Relaxed structures from a DFT study of these cases:
- a Si dangling bond (backed by three Si, a centre of the Pb family) with added SH near the interface of Si4O5N2 on Si(001)
- a Si dangling bond (backed by three Si, a centre of the Pb family) near the interface of Si4O5N2 on Si(001)

They can include metastable forms and reference structures, such as a clean host or a free molecule. Learned potentials proposed many of the starting structures, and made any amorphous part.

A periodic cell (H6N22O54SSi154), relaxed in HSE06:
237
Lattice="11.5491 0 0 0 11.5491 0 -0.5436 -0.5228 28.8671" pbc="T T T"
O 10.914 7.285 0.171
O 0.391 11.348 0.324
O 3.302 11.317 0.342
Si 10.299 11.417 0.52
Si 2.198 3.561 0.65
Si 9.299 3.835 0.582
O 5.152 6.032 0.611
Si 4.942 11.251 0.632
Si 4.574 7.54 0.678
Si 5.186 3.293 0.826
Si 9.473 7.446 1.007
Si 2.274 7.584 1.038
Si 1.844 11.349 1.133
Si 9.566 1.787 1.828
O 5.552 8.075 1.863
Si 5.466 5.238 2.049
Si 1.797 5.52 2.034
Si 9.556 9.576 1.974
Si 5.483 1.463 2.132
Si 1.842 1.83 2.23
Si 9.375 5.514 2.235
Si 5.533 9.666 2.3
Si 1.818 9.422 2.393
Si 7.583 1.719 3.264
Si 11.361 1.86 3.415
Si 7.389 5.601 3.426
Si 11.403 5.556 3.431
Si 7.619 9.651 3.398
Si 3.647 5.561 3.516
Si 11.339 9.453 3.526
Si 3.699 1.725 3.63
Si 3.689 9.568 3.75
Si 7.498 3.643 4.736
Si 7.5 7.608 4.71
Si 7.585 -0.063 4.821
Si 11.357 7.493 4.818
Si 11.367 11.451 4.785
Si 3.701 3.683 4.916
Si 11.383 3.701 4.86
Si 3.7 7.513 4.881
Si 3.643 11.453 5.055
Si 9.409 7.528 6.14
Si 9.482 -0.101 6.19
Si 1.75 3.68 6.235
Si 5.645 3.667 6.213
Si 9.419 3.695 6.157
Si 1.737 7.531 6.191
Si 5.644 7.554 6.19
Si 5.66 11.431 6.22
Si 1.669 -0.111 6.255
Si 5.652 5.617 7.548
Si 9.425 5.618 7.535
Si 1.712 9.477 7.531
Si 5.621 9.487 7.546
Si 9.45 9.482 7.502
Si 1.727 1.783 7.614
Si 5.629 1.768 7.595
Si 9.461 1.795 7.571
Si 1.75 5.622 7.577
Si 3.683 1.756 8.922
Si 7.542 1.765 8.939
Si 3.704 5.626 8.912
Si 7.54 5.609 8.938
Si 11.359 5.623 8.921
Si 3.653 9.502 8.863
Si 7.545 9.499 8.896
Si 11.361 9.49 8.897
Si 11.37 1.783 8.96
Si 3.666 7.597 10.234
Si 7.54 7.574 10.234
Si -0.167 -0.158 10.309
Si 3.664 -0.165 10.281
Si 7.532 -0.15 10.311
Si -0.165 3.695 10.302
Si 3.691 3.677 10.266
Si 7.532 3.673 10.29
Si -0.168 7.585 10.252
Si 9.453 3.634 11.632
Si 1.781 3.659 11.646
Si 5.602 3.677 11.639
Si 1.753 7.561 11.629
Si 9.456 7.599 11.586
Si 5.605 7.652 11.561
Si 1.769 -0.164 11.687
Si 5.575 -0.151 11.651
Si 9.462 -0.143 11.675
Si 9.485 5.626 12.822
Si 5.554 5.709 12.822
Si 5.56 1.749 13.037
Si 1.77 5.604 12.952
Si 9.429 9.482 13.021
Si 1.762 1.755 13.075
Si 9.48 1.752 13.084
Si 1.804 9.456 13.057
Si 5.653 9.507 13.054
Si 7.524 5.786 14.026
Si -0.209 5.477 14.226
Si 3.718 5.71 14.284
Si -0.188 9.401 14.332
Si 7.494 1.728 14.378
Si 3.759 9.424 14.446
Si -0.139 1.719 14.492
Si 3.669 1.818 14.481
Si 7.566 9.623 14.492
Si 7.335 3.87 15.269
Si -0.133 7.39 15.519
Si 7.541 7.552 15.578
Si 3.614 3.88 15.74
Si 3.792 -0.201 15.782
Si -0.248 3.691 15.82
Si -0.196 11.237 15.782
Si 3.759 7.498 15.854
Si 7.633 -0.017 16.042
Si 9.072 3.88 16.735
Si 5.635 4.465 16.782
Si 9.487 7.09 16.782
Si 5.798 6.811 16.944
Si 1.695 6.979 16.916
S 1.988 1.761 16.996
Si 1.772 11.191 17.025
Si 1.713 4.531 17.083
Si 5.599 -0.067 17.317
N 9.284 5.44 17.422
Si 9.686 -0.063 17.468
H 0.853 2.023 17.664
O 8.306 2.759 17.745
O 1.385 7.923 18.232
O 5.387 10.105 18.238
O 6.043 3.943 18.319
N 5.649 1.339 18.399
N 9.763 7.64 18.421
O 10.258 1.099 18.516
O 6.297 6.987 18.502
O 9.458 10.232 18.469
Si 6.904 2.591 18.573
O 1.927 3.956 18.631
Si 9.691 6.015 18.959
Si 1.852 -0.11 19.386
Si 9.379 8.938 19.434
O 11.111 5.445 19.486
N 3.565 -0.104 19.598
O 3.43 8.665 19.589
Si 4.437 9.941 19.569
Si 1.824 8.369 19.72
Si 4.524 1.337 19.752
N 1.051 1.484 19.903
Si 7.134 7.07 19.891
Si 10.874 1.305 20.027
Si 1.914 3.081 20.016
N 7.794 8.671 20.029
O 7.414 2.3 20.071
N 8.478 5.936 20.137
N 1.217 9.966 20.153
N 3.471 2.539 20.539
O 1.371 7.073 20.669
O 7.551 -0.302 20.832
Si 0.436 5.692 20.834
O 10.367 9.027 20.77
O 5.408 9.716 20.838
O 10.623 -0.019 20.898
O 10.149 2.472 20.893
H 6.129 6.842 20.932
O 1.285 4.269 21.031
Si 7.011 9.746 21.09
Si 7.037 1.194 21.214
Si -0.108 10.181 21.22
N 5.357 1.185 21.302
Si 9.013 5.656 21.741
Si 3.874 1.623 22.043
N 10.744 5.898 22.043
H 2.891 0.536 22.06
O 8.655 4.155 22.215
Si 9.254 2.662 22.257
O 7.973 1.675 22.438
O 8.077 6.684 22.571
O 7.313 9.265 22.618
O 0.485 10.386 22.721
Si 7.217 7.813 23.33
O 5.629 7.436 23.379
O 3.958 2.04 23.62
O 10.161 2.412 23.562
H 1.246 4.74 23.737
Si 10.954 6.176 23.733
O 10.801 7.755 24.101
Si 0.998 10.903 24.194
N 0.849 5.466 24.318
O 2.507 -0.048 24.357
H 7.081 4.378 24.354
O 3.225 8.092 24.355
O 9.637 5.549 24.459
O 0.058 0.567 24.681
Si 4.705 7.517 24.704
Si 3.587 1.049 24.898
N 7.821 7.752 24.931
Si 10.471 1.669 24.959
N 7.112 4.958 25.179
N 0.882 9.493 25.151
Si 8.38 6.097 25.325
O 4.906 0.267 25.418
O 4.61 6.033 25.386
Si 10.91 8.763 25.372
O 9.785 9.913 25.469
O 9.198 0.917 25.617
Si 2.195 8.501 25.56
N 5.372 8.622 25.839
O 10.964 2.8 25.988
Si 1.342 5.55 25.969
Si 7.052 8.835 26.049
N 7.265 10.556 26.041
O 3.048 1.972 26.111
Si 5.741 5.152 26.178
O 1.804 7.075 26.222
Si 8.892 11.017 26.268
O 2.475 4.475 26.392
Si 5.916 -0.08 26.657
O 10.893 7.919 26.744
O 2.956 9.369 26.675
N 5.101 3.683 26.802
N 8.875 6.17 26.946
Si 3.406 3.297 27.008
N 0.001 5.257 27.014
Si 4.45 9.101 27.192
O 6.462 1.301 27.302
Si -0.406 3.622 27.358
O 6.305 6.034 27.429
Si 10.462 6.515 27.435
O 7.451 8.384 27.562
Si 6.072 2.755 27.934
N 5.09 10.543 27.89
O 9.216 11.019 27.86
Si 7.634 6.802 27.952
O 0.716 2.84 28.203
O 9.89 3.605 28.344
O 4.376 7.9 28.252
O 7.433 3.42 28.493
H 1.215 7.295 28.547
N 3.188 2.993 28.722

A periodic cell (H6N22O54SSi154, charge +2), relaxed in HSE06:
237
Lattice="11.5491 0 0 0 11.5491 0 -0.5436 -0.5228 28.8671" pbc="T T T"
O 10.925 7.294 0.189
O 0.387 11.347 0.323
O 3.295 11.314 0.335
Si 10.297 11.416 0.509
Si 2.199 3.552 0.637
Si 9.3 3.834 0.581
O 5.141 6.032 0.61
Si 4.935 11.246 0.622
Si 4.564 7.541 0.679
Si 5.192 3.287 0.823
Si 9.476 7.444 1.016
Si 2.263 7.59 1.032
Si 1.84 11.348 1.127
Si 9.555 1.785 1.817
O 5.531 8.072 1.879
Si 5.457 5.238 2.043
Si 1.785 5.521 2.018
Si 9.544 9.582 1.966
Si 5.471 1.457 2.128
Si 1.834 1.83 2.223
Si 9.367 5.512 2.236
Si 5.518 9.669 2.295
Si 1.804 9.425 2.393
Si 7.568 1.725 3.247
Si 11.348 1.867 3.4
Si 7.375 5.613 3.416
Si 11.394 5.562 3.423
Si 7.605 9.664 3.387
Si 3.631 5.567 3.504
Si 11.322 9.465 3.523
Si 3.687 1.732 3.621
Si 3.674 9.579 3.749
Si 7.474 3.65 4.713
Si 7.477 7.622 4.693
Si 11.346 -0.081 4.777
Si 7.564 -0.047 4.808
Si 11.364 3.707 4.846
Si 11.333 7.502 4.809
Si 3.682 3.692 4.904
Si 3.679 7.52 4.871
Si 3.622 -0.082 5.051
Si 9.39 3.704 6.129
Si 9.376 7.545 6.126
Si 1.645 -0.091 6.245
Si 5.642 -0.099 6.21
Si 9.455 -0.071 6.179
Si 1.728 3.691 6.219
Si 5.626 3.681 6.197
Si 1.713 7.544 6.177
Si 5.624 7.568 6.175
Si 5.628 5.63 7.531
Si 9.378 5.621 7.503
Si 1.68 9.495 7.511
Si 5.6 9.504 7.529
Si 9.414 9.512 7.475
Si 1.698 1.803 7.606
Si 5.606 1.789 7.586
Si 9.424 1.827 7.566
Si 1.717 5.632 7.558
Si 3.625 9.523 8.831
Si 3.656 1.786 8.907
Si 7.506 1.801 8.948
Si 11.338 1.823 8.949
Si 3.676 5.642 8.884
Si 7.507 5.613 8.931
Si 11.306 5.636 8.875
Si 7.519 9.527 8.885
Si 11.319 9.52 8.864
Si 3.631 -0.143 10.248
Si 3.636 7.617 10.192
Si 7.541 7.589 10.199
Si 11.308 7.598 10.183
Si 7.501 -0.119 10.309
Si 11.323 -0.127 10.277
Si 3.655 3.706 10.257
Si 7.473 3.697 10.326
Si 11.325 3.741 10.291
Si 1.678 7.573 11.521
Si 5.597 7.663 11.485
Si 1.725 -0.113 11.625
Si 5.523 -0.113 11.638
Si 1.739 3.748 11.617
Si 9.408 3.656 11.649
Si 9.436 7.604 11.584
Si 9.427 -0.134 11.679
Si 5.52 3.713 11.691
Si 9.471 5.642 12.844
Si 5.535 5.79 12.833
Si 1.729 5.703 12.944
Si 1.647 9.459 12.921
Si 1.642 1.819 12.998
Si 5.695 9.502 12.976
Si 9.408 9.485 13.023
Si 5.51 1.748 13.098
Si 9.402 1.758 13.088
Si 7.505 5.81 14.039
Si 3.667 9.482 14.098
Si -0.217 5.494 14.252
Si 3.685 6.061 14.257
Si 7.442 1.723 14.435
Si 3.516 2.208 14.353
Si -0.216 9.414 14.36
Si -0.205 1.731 14.475
Si 7.547 9.607 14.496
Si 7.321 3.887 15.273
Si -0.146 7.401 15.556
Si 7.536 7.556 15.606
Si 3.567 4.202 15.677
Si -0.192 -0.275 15.794
Si -0.278 3.674 15.839
Si 7.623 -0.069 16.052
Si 3.772 7.659 16.162
Si 3.781 10.152 16.24
H 1.797 2.209 16.388
S 2.916 1.434 16.481
Si 9.046 3.88 16.756
Si 5.626 4.464 16.78
Si 9.475 7.09 16.826
Si 5.852 6.791 17.026
Si 1.642 6.975 17.006
Si 1.796 11.109 17.023
Si 1.662 4.511 17.101
N 9.283 5.432 17.444
Si 5.686 -0.291 17.456
Si 9.678 -0.085 17.492
O 8.272 2.736 17.721
O 5.954 3.828 18.282
O 1.344 7.926 18.305
N 5.654 1.214 18.381
O 10.24 1.096 18.501
Si 6.877 2.514 18.548
O 1.994 3.71 18.498
N 9.75 7.629 18.456
O 5.567 9.992 18.512
O 9.435 10.208 18.478
O 6.359 6.916 18.564
Si 9.705 5.999 18.991
Si 1.871 -0.124 19.407
O 11.149 5.447 19.471
Si 9.365 8.927 19.478
N 3.589 -0.182 19.604
O 3.443 8.608 19.674
Si 4.47 9.866 19.742
Si 4.552 1.26 19.773
N 1.071 1.447 19.843
Si 1.827 8.349 19.791
Si 10.885 1.302 20.002
O 7.396 2.238 20.039
Si 1.948 3.013 19.978
Si 7.167 7.023 19.975
N 7.794 8.635 20.098
N 8.511 5.893 20.174
N 1.221 9.965 20.151
N 3.498 2.476 20.513
O 1.384 7.048 20.717
O 7.549 -0.351 20.84
Si 0.455 5.659 20.845
O 10.38 9.029 20.785
O 10.63 -0.019 20.872
O 10.179 2.475 20.871
O 1.334 4.241 20.931
H 6.139 6.778 20.986
O 5.398 9.656 21.039
Si 7.058 1.15 21.219
Si 7.026 9.706 21.182
Si -0.105 10.191 21.236
N 5.375 1.132 21.313
Si 9.043 5.616 21.785
H 2.901 0.51 22.056
Si 3.893 1.591 22.056
N 10.778 5.84 22.059
O 8.668 4.115 22.234
Si 9.292 2.634 22.257
O 8.014 1.64 22.413
O 8.111 6.671 22.58
O 7.396 9.25 22.692
O 0.498 10.41 22.72
O 5.669 7.426 23.389
Si 7.26 7.786 23.377
O 10.211 2.372 23.542
O 3.975 2.022 23.617
H 1.218 4.655 23.801
Si 10.981 6.148 23.756
O 10.824 7.73 24.097
Si 1.016 10.898 24.213
N 0.875 5.442 24.334
O 3.249 8.073 24.349
O 2.529 -0.061 24.352
H 7.114 4.328 24.386
O 9.652 5.523 24.463
O 0.087 0.559 24.716
Si 4.728 7.499 24.708
Si 3.604 1.033 24.908
Si 10.488 1.655 24.967
N 7.852 7.717 24.97
N 0.897 9.472 25.138
N 7.134 4.929 25.196
O 4.928 0.258 25.417
O 4.632 6.012 25.38
Si 8.404 6.059 25.355
Si 10.923 8.745 25.369
O 9.803 9.9 25.456
O 9.204 0.901 25.594
Si 2.217 8.487 25.551
N 5.391 8.601 25.848
O 10.946 2.809 25.985
Si 1.362 5.541 25.989
N 7.279 10.534 26.044
O 3.057 1.961 26.109
Si 7.069 8.813 26.07
Si 5.755 5.133 26.184
O 1.819 7.069 26.224
Si 8.906 11.002 26.255
O 2.493 4.466 26.402
Si 5.934 -0.095 26.66
O 10.899 7.905 26.742
O 2.973 9.366 26.66
N 5.112 3.665 26.804
Si 3.419 3.284 27.011
N 0.02 5.251 27.034
N 8.894 6.138 26.974
Si 4.461 9.091 27.19
O 6.481 1.285 27.309
Si -0.4 3.615 27.363
O 6.314 6.021 27.434
Si 10.479 6.507 27.455
O 7.467 8.367 27.583
O 9.229 11.017 27.847
Si 6.087 2.74 27.933
N 5.097 10.534 27.89
Si 7.643 6.782 27.964
O 0.729 2.818 28.186
O 4.377 7.899 28.258
O 9.912 3.601 28.369
O 7.444 3.418 28.485
H 1.211 7.315 28.542
N 3.195 2.983 28.724
